Ti$_2$CSe (R3m) was studied in r2SCAN, where its wavelength of the dip in reflectivity equals 520 nm and its dip reflectance equals 39 %.
barium disilicide (P6/mmm) was studied in r2SCAN, where its wavelength of the dip in reflectivity equals 520 nm and its dip reflectance equals 22 %.
Ti2Fe3Al (P63/mmc) was studied in r2SCAN, where its wavelength of the dip in reflectivity equals 440 nm and its dip reflectance equals 54 %.
Within r2SCAN, Ca$_3$Cu$_2$Si$_3$ (Cmcm) is found to have a wavelength of the dip in reflectivity of 720 nm and a dip reflectance of 44 %.
Within r2SCAN, YCo$_2$Sb$_2$ (P4/nmm) is found to have a wavelength of the dip in reflectivity of 500 nm and a dip reflectance of 38 %.
Ti6PdPt (Pm-3) was studied in r2SCAN, where its wavelength of the dip in reflectivity equals 410 nm and its dip reflectance equals 41 %.
Within r2SCAN, Y$_3$Mg$_3$PdPt$_2$ (P$\bar{6}$2m) is found to have a wavelength of the dip in reflectivity of 400 nm and a dip reflectance of 37 %.
Within r2SCAN+rVV10, Sr$_6$RhIr (C2/m) is found to have a wavelength of the dip in reflectivity of 420 nm and a dip reflectance of 41 %.
Within r2SCAN+rVV10, KRhP (P4/nmm) is found to have a wavelength of the dip in reflectivity of 630 nm and a dip reflectance of 21 %.
Within r2SCAN, Sr$_2$AuSi (P2$_1$/m) is found to have a wavelength of the dip in reflectivity of 460 nm and a dip reflectance of 33 %.
Within r2SCAN, Sc$_5$ON$_4$ (Immm) is found to have a wavelength of the dip in reflectivity of 670 nm and a dip reflectance of 2 %.
LaScAg2 (P4/mmm) was studied in r2SCAN, where its wavelength of the dip in reflectivity equals 540 nm and its dip reflectance equals 47 %.
Hf2CuB2 (Cmmm) was studied in r2SCAN, where its wavelength of the dip in reflectivity equals 450 nm and its dip reflectance equals 37 %.
Within r2SCAN, Sr$_2$Cu$_4$GeSb$_3$ (P$\bar{4}$m2) is found to have a wavelength of the dip in reflectivity of 580 nm and a dip reflectance of 34 %.
SrCaAgSn (F$\bar{4}$3m) was studied in r2SCAN, where its wavelength of the dip in reflectivity equals 550 nm and its dip reflectance equals 44 %.
Within r2SCAN, CaLa$_2$N$_2$ (Immm) is found to have a wavelength of the dip in reflectivity of 560 nm and a dip reflectance of 16 %.